First-principles data

| Crystal | Method | Remark | Reaction energy (each species adsorbed separately) [eV] |
|---|---|---|---|
| loss of one Cl atom from adsorbed Al(CH₃)₂ClI to the Al/Sc-terminated Al₃Sc(111) surface, leaving Al(CH₃)₂I* and Cl* | rev-vdW-DF2 | this method puts whole depositions too far uphill | -0.22 |